amorphous InGaZnO4 of low density (4.75 g/cm³), O atom (bonded to 1 In and 2 Ga; 3.88 Å from the defect) at an O vacancy holding one H (charge +1; as H on metal; the missing O was bonded to 2 In and 1 Zn; nearest metals In at 1.7 Å, In at 2.4 Å, Ga at 3.1 Å, Zn at 3.3 Å and In at 3.6 Å) / LAK on r²SCAN geometries (remark: such values missed their lab check; a learned potential made the glass) / nuclear quadrupole coupling constant C_Q of ¹⁷O: 4.94 MHz
RuTi (space group Pm-3m), slip by 1/2[11-1] on (112) / PBEsol on r²SCAN geometries (remark: not checked against measurements) / γ_usf with in-plane atomic positions held fixed and relaxation along the plane normal: 1708 mJ/m² / generalized stacking fault energy (GSFE) at the end of the slip path, relaxed only normal to the fault plane: 1412 mJ/m²
CO2 on Ir(111) / rev-vdW-DF2 / zero-point energy change on adsorption (ΔZPE): 0.01 eV / total net Bader charge summed over the adsorbate atoms: -0.04 e / adsorbate-induced work function change, one adsorbate per 1.03 nm²: -0.08 eV / maximum harmonic vibrational wavenumber of the adsorbate: 2326 cm⁻¹
amorphous HfO2 with 6.7 OH per nm², reaction O-H* + HfCp2Cl2 → O-Hf(C5H5)2Cl* + HCl (HfCp2Cl2 = dichlorobis(cyclopentadienyl)hafnium) at a full inhibitor layer of acetylacetone (enol) (bound by Hacac + OH* → C5H7O2* + H2O; 3.3 per nm²), 1.19 nm² cell, gas at 10 Pa / transition-state theory on ωB97M-V//r²SCAN+rVV10 (remark: not checked against measurements; from a constrained structure, not a true saddle; one patch of a glass that a learned potential made; the final products' energy is unknown; with estimated vibrations) / base-10 logarithm of the per-site net rate in s⁻¹ at 150 °C, assuming no competing reactions: -33.2 / base-10 logarithm of the per-site net rate in s⁻¹ at 250 °C, assuming no competing reactions: -26.9 / base-10 logarithm of the per-site net rate in s⁻¹ at 350 °C, assuming no competing reactions: -22.7
CoAl (space group Pm-3m), boron in an interstitial position (B_i), B at the most stable site, with 2 Co and 4 Al neighbors, relative to α-rhombohedral boron / RPBE on rescaled r²SCAN geometries (remark: not checked against measurements; run without spin, though r2SCAN would give the crystal moments) / solution energy E_sol excluding zero-point energy: 3.00 eV
the reaction TiF4* + AlCl3* → AlCl3F* + TiF3* on Al-terminated γ-TiAl(110) / RPBE//rev-vdW-DF2 (remark: this method puts whole depositions too far uphill; may include the slab's own magnetism) / reaction energy with each species adsorbed separately: 0.82 eV
gas-phase DEA pathway of Mg(SH)2 with Mg(SH)⁻ as the ionic fragment and SH as the neutral fragment / B2GP-PLYP-D3(BJ)//ωB97X-D3(BJ) (remark: not checked against measurements) / minimum energy thermochemically required for the reaction at 0 K: 2.14 eV
a-Al2O3 slab with 7.2 surface OH per nm², reaction O-H* + Ru(tmm)(CO)3 → O-Ru(CO)3(tmm·H)* (Ru(tmm)(CO)3 = tricarbonyl(trimethylenemethane)ruthenium) at a full inhibitor layer of ethanol (bound by EtOH + OH* → C2H5O* + H2O; 5.4 per nm²), less one molecule per cell,, surface cell area 1.11 nm², p = 10 Pa / transition-state theory on rev-vdW-DF2//r²SCAN+rVV10 (remark: not checked against measurements; one patch of a glass that a learned potential made; the slab has a lower form; with estimated vibrations) / decadic logarithm of the rate coefficient in s⁻¹ for reaction out of the adsorbed state at 250 °C: -14.4
gaseous CF2BrCF2Br, name: 1,2-dibromotetrafluoroethane / ωB97M-V without VV10//ωB97X-D3(BJ) / magnitude of the dipole moment: 0.00 D / mean static electronic polarisability: 10.8 Å³
reaction MoH2Cp2* + O* → MoH2(cyclo[CCHCHCHCH])(Cp)* + OH* on Mo(111) / rev-vdW-DF2 (remark: this method missed its lab check) / energy barrier measured from the isolated adsorbed reactants: 0.75 eV
an O vacancy in amorphous In-Ga-Zn oxide (In:Ga:Zn = 5:1:6), mean over samples / DD-PBE0 (remark: a learned potential made the glass; not checked against measurements) / migration energy for long-range transport measured from the global-minimum site, charge state +2: 1.28 eV
CaPtAs (space group I4_1md), structure optimized with r2SCAN / r²SCAN with spin–orbit coupling / resistivity–mean free path product for transport along a, constant-λ approximation: 19.6 ×10⁻¹⁶ Ω m² / product of bulk resistivity and electron mean free path for current along c, with constant mean free path: 45.9 ×10⁻¹⁶ Ω m² / resistivity-mean free path product ρλ in the constant-λ approximation (from the orientationally averaged conductivity): 24.2 ×10⁻¹⁶ Ω m²